Calculated properties

As measured, Pt0.5Ni0.5 (alloy, disordered fcc, Fm-3m) has a band gap of 0 eV (a metal, no gap). At the DFT (LDA) level, intermetallic PtNi [No. 166] shows a computed VBM–CBM gap of 0.00 eV.
According to MACE-MPA-0 (machine-learned potential), Nb4GaS8 (niobium gallium sulfide) [No. 216] has an E_form of -1.02 eV per atom.
According to DFT (LDA), boron iodide [No. 176] (P = 6 GPa) has a computed Eg (direct) of 1.680 eV.
According to DFT-r2SCAN, Ca2CrO4 (calcium chromium oxide) [No. 139] (collinear AFM, moments changing sign from one (101) plane to the next) has a N(E) within ~0.4 eV of EF of 0.351 states/eV per atom and a largest single-site spin moment (m_max) of 1.850 Bohr magnetons.
At the AM05+SOC level, copper metasilicate [No. 51] (biaxially strained by -1.6% in the (001) plane) (remark: not the ground state) shows a largest single-site spin moment (m_max) of 0.624 Bohr magnetons and a maximum absolute local orbital moment of 0.065 Bohr magnetons.
According to HISS, BaSrCaFeSe6 [No. 131] has a computed VBM–CBM gap of 0.00 eV.
At the DFT-PBEsol level, intermetallic Ni5AuIn2 [No. 139] (same cell size and shape as CoNi5In2) shows an elastic stiffness constant C13 of 203.0 GPa, an elastic stiffness constant C33 of 281.8 GPa, an elastic stiffness constant C44 of 120.8 GPa, a largest single-site spin moment (m_max) of 0.099 Bohr magnetons, a Poisson's ratio from the Hill-averaged bulk and shear moduli of 0.347 and a longitudinal sound speed in the polycrystalline material of 5.416 km/s.
At the RPA@PBEsol level, intermetallic Ag2Au [No. 164] (remark: doubtful: it includes the strain energy of another functional's geometry) shows an E_form of -0.02 eV per atom.
At the v2-sregTM level, MoSi2-type Ti2Pd [I4/mmm] shows a N(E) within ~0.2 eV of EF of 0.633 states/eV per atom and an average Fermi velocity of 4.182 10⁵ m/s.
According to DFT-PBEsol, PtZn2Ge (platinum zinc germanide) [No. 194] has a volume per atom of 15.7 Å3/atom.
At the optB88-vdW level, intermetallic Zr2TiCo3Cu6 [No. 69] shows a computed VBM–CBM gap of 0.00 eV.
At the PBEsol+DMFT level, Ta2MoSe2Te4 [P3m1] shows a largest paramagnetic-state d-shell local moment at long times of 0.081 Bohr magnetons, a maximum equal-time d-shell moment of 1.803 Bohr magnetons and an effective mass enhancement of 1.012.